DFT results

- amorphous SiCN:H dielectric whose H atomic fraction is 39% (represented by Si$_{36}$N$_{22}$C$_{28}$H$_{54}$), reaction Si-N + H2 → Si-H + H-N of one molecule with one Si-N bond, one representative bond, length 1.77 Å, reacting Si center with 1 N and 3 C neighbors, departing N with 3 Si at 113° and 119° relative to the bond: r2SCAN+rVV10 (remark: not checked against measurements; the glass is a bond-switching model) initial-state energy (molecule next to the bond) referenced to the free gas and the bare glass -0.08 eV